First-principles data

MgSe4Zn3 (No. 215), Sn-on-Se substitution, atomically ordered alloy
functional: HSE06
remark: a charge may not be stable
ZPL (e⁻ capture at q = +1): 1.48 eV
lattice reorganization energy λ (e⁻ capture, initial q = +1): 0.49 eV
average vibrational quantum for electron capture by a centre of charge +1: 21 meV
lower limit of the Huang-Rhys parameter for electron capture at q = +1: 23.4
classical energy barrier to non-radiative electron capture by the defect in charge state +1: 0.49 eV
luminescence peak if a centre of charge +1 captures an electron radiatively: 0.99 eV

zinc-blende GaP (F-43m), Bi on Ga's site
functional: r2SCAN with HSE06 band edges
ZPL (e⁻ capture at q = +1): 1.24 eV
lattice reorganization energy λ (e⁻ capture, initial q = +1): 0.22 eV
average vibrational quantum for electron capture by a centre of charge +1: 37 meV
lower limit of the Huang-Rhys parameter for electron capture at q = +1: 5.9
classical energy barrier to non-radiative electron capture by the defect in charge state +1: 1.20 eV
emission FWHM at 300 K for electron capture in charge state +1: 0.27 eV

tetragonal BaO3Ti, Ir-on-Ti substitution
functional: r2SCAN with HSE06 band edges
remark: the perfect host is probably unstable at 0 K; a charge may not be stable
no-phonon line energy for hole trapping by the defect in charge state 0: 1.71 eV
d_FC (hole capture, initial charge state 0): 0.79 eV
average phonon energy for hole capture in charge state 0: 66 meV
Huang–Rhys factor S (lower bound, hole capture, q = 0): 11.9
classical energy barrier for hole capture by multiphonon emission at charge 0: 0.27 eV
PL FWHM (300 K, hole capture, initial charge 0): 0.58 eV

Aurivillius-phase Bi2O9SrTa2 (No. 36), Pd at an interstitial site
functional: DD-RSH-CAM
remark: a lower state may be missing; this method missed its lab check on levels
no-phonon line energy for hole trapping by the defect in charge state +1: 2.64 eV
d_FC (hole capture, initial charge state +1): 1.65 eV
average phonon energy for hole capture in charge state +1: 49 meV
Huang–Rhys factor S (lower bound, hole capture, q = +1): 34.0
classical energy barrier for hole capture by multiphonon emission at charge +1: 0.15 eV
emission peak energy for radiative hole capture in charge state +1: 0.99 eV

AlGaSb2 (No. 115), P-on-Al substitution, atomically ordered alloy
functional: r2SCAN+rVV10 with HSE06 band edges
no-phonon line energy for hole trapping by the defect in charge state 0: 0.72 eV
d_FC (hole capture, initial charge state 0): 0.08 eV
PL FWHM (300 K, hole capture, initial charge 0): 0.15 eV

Al2MgO4 spinel, Ce-on-Mg substitution
functional: HSE06
remark: not checked against measurements
ZPL (e⁻ capture at q = +2): 4.56 eV
lattice reorganization energy λ (e⁻ capture, initial q = +2): 1.17 eV
average vibrational quantum for electron capture by a centre of charge +2: 97 meV
lower limit of the Huang-Rhys parameter for electron capture at q = +2: 12.1
classical energy barrier to non-radiative electron capture by the defect in charge state +2: 2.45 eV
luminescence peak if a centre of charge +2 captures an electron radiatively: 3.39 eV

Al3GaP4 (No. 215), Cr-on-Al substitution, atomically ordered alloy
functional: r2SCAN with HSE06 band edges
remark: this method missed its lab check on levels
ZPL (e⁻ capture at q = +1): 1.54 eV
lattice reorganization energy λ (e⁻ capture, initial q = +1): 0.25 eV
average vibrational quantum for electron capture by a centre of charge +1: 37 meV
lower limit of the Huang-Rhys parameter for electron capture at q = +1: 6.7
classical energy barrier to non-radiative electron capture by the defect in charge state +1: 1.65 eV
emission FWHM at 300 K for electron capture in charge state +1: 0.29 eV

MgSe2Zn (No. 115), Au-on-Zn substitution, atomically ordered alloy
functional: HSE06
ZPL (e⁻ capture at q = 0): 1.91 eV
lattice reorganization energy λ (e⁻ capture, initial q = 0): 0.28 eV
average vibrational quantum for electron capture by a centre of charge 0: 28 meV
lower limit of the Huang-Rhys parameter for electron capture at q = 0: 10.0
classical energy barrier to non-radiative electron capture by the defect in charge state 0: 2.41 eV
luminescence peak if a centre of charge 0 captures an electron radiatively: 1.63 eV

cristobalite-like GeSe2 (No. 122), Bi-on-Se substitution
functional: HSE06
remark: not checked against measurements
no-phonon line energy for hole trapping by the defect in charge state -1: 1.77 eV
d_FC (hole capture, initial charge state -1): 0.52 eV
average phonon energy for hole capture in charge state -1: 14 meV
Huang–Rhys factor S (lower bound, hole capture, q = -1): 36.1
classical energy barrier for hole capture by multiphonon emission at charge -1: 0.76 eV
emission peak energy for radiative hole capture in charge state -1: 1.25 eV

SeZn, Re-on-Zn substitution
functional: DD-RSH-CAM
ZPL (e⁻ capture at q = +2): 2.41 eV
lattice reorganization energy λ (e⁻ capture, initial q = +2): 0.24 eV
average vibrational quantum for electron capture by a centre of charge +2: 24 meV
lower limit of the Huang-Rhys parameter for electron capture at q = +2: 10.1
classical energy barrier to non-radiative electron capture by the defect in charge state +2: 4.80 eV
luminescence peak if a centre of charge +2 captures an electron radiatively: 2.16 eV

zircon (O4SiZr), N at an interstitial site
functional: DD-RSH-CAM
remark: a lower state may be missing; this method missed its lab check on levels
no-phonon line energy for hole trapping by the defect in charge state -1: 4.13 eV
d_FC (hole capture, initial charge state -1): 1.95 eV
average phonon energy for hole capture in charge state -1: 68 meV
Huang–Rhys factor S (lower bound, hole capture, q = -1): 28.9
classical energy barrier for hole capture by multiphonon emission at charge -1: 0.61 eV
emission peak energy for radiative hole capture in charge state -1: 2.17 eV

cubic CdS (No. 216), Pb-on-Cd substitution
functional: DD-RSH-CAM
ZPL (e⁻ capture at q = +1): 1.37 eV
lattice reorganization energy λ (e⁻ capture, initial q = +1): 0.46 eV
average vibrational quantum for electron capture by a centre of charge +1: 33 meV
lower limit of the Huang-Rhys parameter for electron capture at q = +1: 13.9
classical energy barrier to non-radiative electron capture by the defect in charge state +1: 0.44 eV
luminescence peak if a centre of charge +1 captures an electron radiatively: 0.90 eV

4H-CSi (No. 186), B-on-Si substitution, Wyckoff 2b site, 4-fold coordinated by C, mean neighbour distance 1.89 Å
functional: DD-RSH-CAM
remark: this method missed its lab check on levels
ZPL (e⁻ capture at q = 0): 2.89 eV
lattice reorganization energy λ (e⁻ capture, initial q = 0): 0.99 eV
average vibrational quantum for electron capture by a centre of charge 0: 61 meV
lower limit of the Huang-Rhys parameter for electron capture at q = 0: 16.1
classical energy barrier to non-radiative electron capture by the defect in charge state 0: 0.91 eV
luminescence peak if a centre of charge 0 captures an electron radiatively: 1.90 eV

O3W (No. 14), Ir-on-W substitution
functional: r2SCAN with HSE06 band edges
no-phonon line energy for hole trapping by the defect in charge state -1: 1.72 eV
d_FC (hole capture, initial charge state -1): 0.51 eV
average phonon energy for hole capture in charge state -1: 89 meV
Huang–Rhys factor S (lower bound, hole capture, q = -1): 5.7
classical energy barrier for hole capture by multiphonon emission at charge -1: 0.71 eV
PL FWHM (300 K, hole capture, initial charge -1): 0.52 eV

Al7InN8 (No. 8), B-on-In substitution, atomically ordered alloy
functional: HSE06
ZPL (e⁻ capture at q = +1): 3.94 eV
lattice reorganization energy λ (e⁻ capture, initial q = +1): 1.33 eV
average vibrational quantum for electron capture by a centre of charge +1: 59 meV
lower limit of the Huang-Rhys parameter for electron capture at q = +1: 22.5
classical energy barrier to non-radiative electron capture by the defect in charge state +1: 1.28 eV
luminescence peak if a centre of charge +1 captures an electron radiatively: 2.61 eV

2H-MoSe2, K-on-Mo substitution
functional: HSE06
remark: a less sure level
no-phonon line energy for hole trapping by the defect in charge state -2: 0.79 eV
d_FC (hole capture, initial charge state -2): 0.04 eV
emission peak energy for radiative hole capture in charge state -2: 0.74 eV
PL FWHM (300 K, hole capture, initial charge -2): 0.11 eV

Zn4SeS3 (P-43m), Sn on Se's site, an ordered alloy
functional: DD-RSH-CAM
no-phonon line energy for hole trapping by the defect in charge state 0: 1.89 eV
d_FC (hole capture, initial charge state 0): 0.49 eV
average phonon energy for hole capture in charge state 0: 24 meV
Huang–Rhys factor S (lower bound, hole capture, q = 0): 20.1
classical energy barrier for hole capture by multiphonon emission at charge 0: 1.00 eV
emission peak energy for radiative hole capture in charge state 0: 1.40 eV

alpha-quartz GeO2, Co-on-Ge substitution
functional: HSE06
remark: this method missed its lab check on levels
ZPL (e⁻ capture at q = 0): 2.82 eV
lattice reorganization energy λ (e⁻ capture, initial q = 0): 0.92 eV
average vibrational quantum for electron capture by a centre of charge 0: 93 meV
lower limit of the Huang-Rhys parameter for electron capture at q = 0: 9.8
classical energy barrier to non-radiative electron capture by the defect in charge state 0: 1.00 eV
luminescence peak if a centre of charge 0 captures an electron radiatively: 1.91 eV

AlSb (F-43m), Ba on Al's site
functional: r2SCAN+rVV10 with HSE06 band edges
remark: this method missed its lab check on levels
ZPL (e⁻ capture at q = 0): 0.90 eV

tetragonal PbTiO3 (P4mm), Li on Ti's site
functional: DD-RSH-CAM
remark: a charge may not be stable
ZPL (e⁻ capture at q = -2): 3.10 eV
lattice reorganization energy λ (e⁻ capture, initial q = -2): 1.19 eV
average vibrational quantum for electron capture by a centre of charge -2: 44 meV
lower limit of the Huang-Rhys parameter for electron capture at q = -2: 27.3
classical energy barrier to non-radiative electron capture by the defect in charge state -2: 0.76 eV
luminescence peak if a centre of charge -2 captures an electron radiatively: 1.91 eV

B-Nb2O5 (C2/c), B on O's site, on the 8f site with 2 Nb neighbours at a mean 1.94 Å
functional: r2SCAN with HSE06 band edges
remark: a lower state may be missing; an unsure finite-size correction
no-phonon line energy for hole trapping by the defect in charge state +4: 3.24 eV
d_FC (hole capture, initial charge state +4): 0.55 eV
average phonon energy for hole capture in charge state +4: 88 meV
Huang–Rhys factor S (lower bound, hole capture, q = +4): 6.3
classical energy barrier for hole capture by multiphonon emission at charge +4: 3.25 eV
PL FWHM (300 K, hole capture, initial charge +4): 0.54 eV

α-TeO2 (P41212), Ir on Te's site
functional: HSE06
ZPL (e⁻ capture at q = 0): 2.52 eV
lattice reorganization energy λ (e⁻ capture, initial q = 0): 1.01 eV
average vibrational quantum for electron capture by a centre of charge 0: 68 meV
lower limit of the Huang-Rhys parameter for electron capture at q = 0: 14.8
classical energy barrier to non-radiative electron capture by the defect in charge state 0: 0.56 eV
luminescence peak if a centre of charge 0 captures an electron radiatively: 1.50 eV

Ge4SSe3 (No. 2), N-on-Se substitution, ordered compound, not a random alloy, Wyckoff site 2i, 3 × Ge at d_avg = 2.56 Å
functional: DD-RSH-CAM
remark: may be too deep; a lower state may be missing; this method missed its lab check on levels
ZPL (e⁻ capture at q = 0): 1.26 eV
lattice reorganization energy λ (e⁻ capture, initial q = 0): 0.25 eV
average vibrational quantum for electron capture by a centre of charge 0: 35 meV
lower limit of the Huang-Rhys parameter for electron capture at q = 0: 7.2
classical energy barrier to non-radiative electron capture by the defect in charge state 0: 0.99 eV
luminescence peak if a centre of charge 0 captures an electron radiatively: 1.00 eV

Ga3AlP4 (P-43m), Ru on Ga's site, an ordered alloy
functional: r2SCAN with HSE06 band edges
ZPL (e⁻ capture at q = +1): 1.35 eV
lattice reorganization energy λ (e⁻ capture, initial q = +1): 0.21 eV
average vibrational quantum for electron capture by a centre of charge +1: 31 meV
lower limit of the Huang-Rhys parameter for electron capture at q = +1: 6.7
classical energy barrier to non-radiative electron capture by the defect in charge state +1: 1.58 eV
emission FWHM at 300 K for electron capture in charge state +1: 0.26 eV